First-principles data

CsCl-type ThBi was studied in DFT (PBEsol), where its N(E) within ~0.2 eV of EF equals 1.044 states/eV per atom, its Fermi-surface average of vF equals 3.930 10⁵ m/s, its G_Hill equals 28.21 GPa, its E_VRH equals 75.96 GPa, its stiffness matrix element C11 equals 107.9 GPa and its stiffness matrix element C12 equals 69.70 GPa. Within AM05, Ga₂TeS (P4/mmm) is found to have a N(E) within ~0.2 eV of EF of 0.320 states/eV per atom and a Fermi-surface average of vF of 9.374 10⁵ m/s. Within MS2, Fe₂CoNi (P6̄m2) (+2% biaxial strain in the (11-20) plane) is found to have a N(E) within ~0.2 eV of EF of 0.807 states/eV per atom, a Fermi-surface average of vF of 3.163 10⁵ m/s, a near-EF spin polarization of -60.04 % and a largest local spin magnetic moment μ_spin of 2.568 μB. HfMoN₂ (P6̄m2) (+1.6% uniaxial strain along [1-100], other dimensions held) was studied in DFT-LDA, where its N(E) within ~0.2 eV of EF equals 0.451 states/eV per atom. An ultrathin sheet of TiOCl (on the lattice of VOCl) was studied in PW91, where its N(E) within ~0.2 eV of EF equals 0.481 states/eV per atom. Au₂PbP₂ (Cmcm) (+0.75% biaxial strain in the (001) plane) was studied in vdW-DF-cx, where its N(E) within ~0.2 eV of EF equals 0.338 states/eV per atom, its E(ε) − E(0) equals 1.280 meV per atom and its avg. in-plane stress (+ = tension) equals 1.289 GPa. Within DFT (PBEsol), ThPb (R3̄m) (remark: doubtful) is found to have a N(E) within ~0.2 eV of EF of 0.836 states/eV per atom. Within DFT (r2SCAN), an ultrathin sheet of CoO₂ (+0.8% uniaxial strain in its plane, at right angles to a shortest lattice vector) (remark: doubtful: the run may have ended in a false, metastable or unconverged electronic or spin state) is found to have a N(E) within ~0.2 eV of EF of 0.656 states/eV per atom, a near-EF spin polarization of -99.97 % and a largest local spin magnetic moment μ_spin of 0.738 μB. CdIn2SnSb4 (Cm) (-0.75% biaxial strain in the (001) plane) was studied in DFT (r2SCAN) (remark: doubtful), where its N(E) within ~0.2 eV of EF equals 0.021 states/eV per atom. Within DFT (PBE), MoNbCN (Pm) (on the lattice of TaNbCN) is found to have a N(E) within ~0.2 eV of EF of 0.488 states/eV per atom. Co₃PtSi₄ (R3) was studied in DFT (r2SCAN), where its N(E) within ~0.2 eV of EF equals 0.415 states/eV per atom. MnFeSi (P6₃/mmc) was studied in DFT (r2SCAN), where its N(E) within ~0.2 eV of EF equals 0.933 states/eV per atom, its near-EF spin polarization equals -48.31 % and its largest local spin magnetic moment μ_spin equals 2.654 μB.